Computed values

5-atom Ni cluster on CH3-covered Si(111) with full coverage of one CH3 on each top-layer Si atom, most stable three-dimensional or standing geometry by r2SCAN+rVV10 (remark: an atom lies within the surface; the lowest form lies wholly beneath the top layer) → smallest Ni-Ni separation within the cluster 2.55 Å, d_min to surface Si 2.22 Å, total Bader charge of the cluster -1.66 e, cluster adhesion energy referenced to the unrelaxed gas-phase cluster in its supported shape (positive means bound) 15.93 eV
Ni_5 on NH-terminated TiN(111), NH filling every site of the next N layer, lowest-energy flat-lying configuration by r2SCAN+rVV10 (remark: an idealized termination; the flat form isn't level) → smallest Ni-Ni separation within the cluster 2.26 Å, d_min to surface N 1.84 Å, total Bader charge of the cluster 1.49 e, Σm_Hirshfeld over the cluster atoms (spin only) 1.4 Bohr magnetons, cluster adhesion energy referenced to the unrelaxed gas-phase cluster in its supported shape (positive means bound) 5.13 eV